DFT results

PBEsol run on Si: silicon with 3 N and 1 Si added, in charge state +1, structure c27690 finished: energy from the start = -0.87 eV